Calculated properties

At the r2SCAN on r2SCAN+rVV10 geometries level, a surface Ni atom (bonded to 4 Si, and to I and Hf of the adsorbate; 0.3 Å above the adsorbate-free surface's top heavy atom) beside intact adsorbed HfI4 on bare NiSi(010), in the setting Pnma, whose b is the shortest axis (coverage 0.89 per nm²) (remark: the thin slab distorts; the surface is metastable, as it has a lower form; partly dissociated, with a bond stretched by over 18%; at best metastable, as a reacted form is lower) shows a Bader atomic charge q(Ni) in the electronic ground state of -0.51 e and an atoms-in-molecules (AIM) charge on Ni with the core vacancy present and its charge counted of -0.12 e.
At the r2SCAN meta-GGA level, Ni migration by the vacancy mechanism in HfC in Fm-3m (on C's site, paired with a vacancy of C) shows a q_Bader(Ni) at the transition state of -1.01 e, a Ni magnetic moment at the saddle point of 0 μ_B, a relaxation volume ΔV_rel at the transition state of 15.1 Å³, a minimum Ni-C distance at the transition state of 1.94 Å and a minimum Ni-Hf distance at the transition state of 2.39 Å.